With r²SCAN ΔSCF on r²SCAN+rVV10 geometries, we obtain for an O atom (in C6H5CoO; bonded to C, and to W of the surface) of the adsorbed product of the step CoCp(CO)2 → Co(C5H5)(CO)* + CO* on bare (110)-oriented tungsten surface (adsorbed at an areal density of 0.88/nm²) (remark: not checked against measurements; the product may have lower forms) a core-level O 1s binding-energy shift (relative to O bonded to C in gaseous CoCp(CO)2, after adding the adsorbate-free surface's work function) of -3.46 eV, an initial-state part of the O 1s shift (relative to O bonded to C in gaseous CoCp(CO)2, after adding the adsorbate-free surface's work function) of -0.14 eV and a final-state (screening) part of the O 1s shift (relative to O bonded to C in gaseous CoCp(CO)2, after adding the adsorbate-free surface's work function) of -3.32 eV.